DFT results

formula	space group	method	remark	formation energy [eV/atom]
Mo₂NiGa	F4̄3m	r²SCAN	-	0.09
TaNb₃Mo₃Pt	Pmmm	r²SCAN	-	-0.27
TaPdAl	I4mm	r²SCAN+D3(BJ)	-	-0.57
SrThF6	R-3	revTPSS	doubtful: it includes the strain energy of another functional's geometry	-3.98
Hf₂PtS₃Se₃	P3m1	r²SCAN+rVV10	-	-1.24
ordered PtSe₁.₅Te₀.₅	P3m1	BEEF-vdW	-	-0.33
Sr₂RuGaO₆	Fm3̄m	HSE	not the ground state	-2.09
Ga₂BSb₃	Imm2	PET-MAD-S 1.6 (machine-learned potential)	-	0.02
Hf3Ti3In2	C222	WC	-	-0.16
ScAuZnAl	F-43m	GGA-PBEsol	-	-0.57
ordered Ba₀.₁₂₅Sr₀.₈₇₅Ge₂	Pm	r²SCAN	doubtful: it includes the strain energy of another functional's geometry	-0.55
Ga₃AlSbAs₃	Pm	MACE-MPA-0 (machine-learned potential)	-	-0.32
MnFe2Co	I4/mmm	OFR2	doubtful: it includes the strain energy of another functional's geometry	0.13
Ge₄As₇N	R3	r²SCAN	-	0.26
CdZn5STe4Se	Cm	r²SCAN	-	-0.63
CaZn2SiGe	Cmcm	GGA-PBEsol	doubtful: it relaxed to a cell whose proportions differ from the given one's by over 8%	-0.34
HfZrMo4	F-43m	HSE	-	-0.14
Hg2Cd4SeTe5	P3m1	GGA-PBEsol	-	-0.31
Zr6C3N2	C2/m	WC	doubtful: it includes the strain energy of another functional's geometry	-1.44
Cu2HfS3	C2/m	GGA-PBEsol	-	-0.91
La₃LuO₆	P3m1	vdW-DF2	doubtful: it includes the strain energy of another functional's geometry	-3.76
Ba6ZrTe3Se5	Fmm2	GGA-PBEsol	-	-1.76
Ta2AsP	Cm	r²SCAN+rVV10	-	-0.85
MgScNO	Pmma	BEEF-vdW	-	-2.22